Computed values

According to DFT (PBEsol), ordered Sc₀.₅In₀.₅N [R3̄m, rhombohedral] (remark: without LO-TO splitting) has a top zone-centre optical mode of 610 cm⁻¹. According to DFT (PBEsol), TiNiIrAl [F4̄3m, cubic] (at 8 GPa) has a volume per atom of 13 Å^3/atom. At the DFT-LDA level, Ta₃Nb₂Bi [Cmmm, orthorhombic] shows a DOS within ~0.4 eV of EF of 0.759 states/eV per atom. According to DFT (PBEsol), BaScSiF [P4/nmm, tetragonal] (ε_biax = +1.5% in the (100) plane) has a computed band gap Eg of 0.4 eV. At the r2SCAN meta-GGA level, ordered MgS₀.₈Te₀.₂ [I4̄m2, tetragonal] ((001) biaxial strain, ε∥ = +2%, ε⊥ = 0) shows a total energy per atom referenced to zero strain of 6.999 meV per atom and a ⟨σ∥⟩ (tension positive) of 2.189 GPa. According to HSE06 hybrid DFT, InAl5As6 [C222] has an incompressibility of 73 GPa. According to r2SCAN meta-GGA, Pb₂HgSnTe₄ [P4mm, tetragonal] has an E_f of -0.3 eV per atom. At the PET-MAD-S 1.6 (machine-learned potential) level, LuInW₂O₈ [P3̄m1, trigonal] shows a VRH shear modulus G of 13.90 GPa, an isotropic Young's modulus in the Voigt–Reuss–Hill (VRH) scheme of 36.42 GPa, an elastic stiffness constant C11 of 70.65 GPa, an elastic stiffness constant C12 of 35.01 GPa, an elastic stiffness constant C13 of 16.47 GPa and an elastic stiffness constant C33 of 36.08 GPa.